DFT results

YSc<sub>2</sub>AlO<sub>6</sub> [R3]
functional: HSE06
cell parameter a: 5.295 Å
lattice parameter c: 14.14 Å

D03-ordered triiron aluminide
functional: PBEsol+DMFT
largest long-lived d-shell local moment in the paramagnetic state: 2.292 μB
max. d-shell μ<sub>inst</sub>: 2.594 μB

Zr<sub>6</sub>GeSb<sub>2</sub> [P31m], neutral missing Sb atom, 27-atom host supercell, chemical potentials taken from the elemental phases
functional: OFR2
remark: doubtful: it includes the strain energy of another functional's geometry
formation energy: 4.36 eV

(100) Mg<sub>5</sub>STe<sub>4</sub> surface [I-4m2], 9.0 Å thick film
functional: HSEsol
remark: doubtful: the cells may differ in a second way, such as a distortion that only some of them made, so their differences needn't come from the stated change
theoretical bandgap: 3.15 eV